r²SCAN run on monoclinic CsNaZnS2 (space group C2/c) finished: ΔHf = -1.24 eV atom⁻¹
r2SCAN+SOC run on orthorhombic Au4InBi (space group Cmcm) (remark: doubtful: it includes the strain energy of another functional's geometry) finished: ΔHf = -0.01 eV atom⁻¹